Compound & Symmetry & Theory & Remark & Result \\
\hline
CoNi$_2$Si$_3$ & P4/mmm & r2SCAN & - & average DOS within approximately ±0.2 eV of the Fermi level 0.381 states/eV per atom \\
C5H5ClIAs & P21/m & r2SCAN+D3(BJ)-ATM & - & atomic volume 16.9 Å³/atom \\
Zr$_2$Al$_3$Ga & Fmmm & MACE-MPA-0 (machine-learned potential) & - & lowest zone-centre optic mode frequency (negative when imaginary) -91.28 cm⁻¹ \\
LiBa$_4$Bi$_3$O$_{12}$ & Im-3m & HSE06 & doubtful: two programs disagree under PBEsol & calculated band gap 2.06 eV \\